ordered Mg0.2Cd0.4Zn0.4Te [R3m, no. 160]
functional: GW (G₀W₀@r2SCAN)
calculated minimum vertical band gap: 1.913 eV

HfS6Ti2 [P-31m, no. 162]
functional: rVV10
calculated minimum vertical band gap: 0.686 eV

ordered In0.8Ga0.2P0.8Sb0.2 [Imm2, no. 44], pressurized to 4.5 GPa
functional: N12-SX
calculated minimum vertical band gap: 1.288 eV

Ac4N2Te3 [C2/m, no. 12]
functional: TASK
calculated minimum vertical band gap: 2.076 eV

zinc-blende BeS [F-43m]
functional: EV93
calculated minimum vertical band gap: 5.817 eV

ordered Cs1.5K0.5AuAs0.5P0.5 [Pm, no. 6], +2% biaxial strain parallel to (001), zero out-of-plane strain
functional: TASK
calculated minimum vertical band gap: 1.833 eV

HfZrSnS6 [R3]
functional: rVV10
calculated minimum vertical band gap: 0.898 eV

ordered Zn0.2Hg0.8S0.8Te0.2 [I-4, no. 82]
functional: mBEEF
calculated minimum vertical band gap: 0.203 eV

ordered Ge0.5Si0.5C [P-6m2, no. 187]
functional: r2SCAN+D3(BJ)
calculated minimum vertical band gap: 1.915 eV

MgO4Sn3 [Pmm2, no. 25]
functional: rVV10
calculated minimum vertical band gap: 1.927 eV

Al2BN2P [Imm2], on the lattice of Ga2BN2P
functional: SCAN
calculated minimum vertical band gap: 1.908 eV

BaCa2I6 [R-3m, no. 166], lattice fixed to that of BaPb2I6
functional: HISS
calculated minimum vertical band gap: 4.977 eV

CsKO [R3m]
functional: HSE06
calculated minimum vertical band gap: 2.311 eV

CdInGaSe2Te2 [C2], at 2 GPa
functional: HSEsol
calculated minimum vertical band gap: 1.812 eV

AuC2N3 [Cmcm], -1.2% biaxial strain in the (001) plane
functional: GW (G₀W₀@PBE)
calculated minimum vertical band gap: 3.966 eV

MgZnSe2 [R3m], -3.6% biaxial strain in the (0001) plane
functional: GW (G₀W₀@PBE)
calculated minimum vertical band gap: 2.962 eV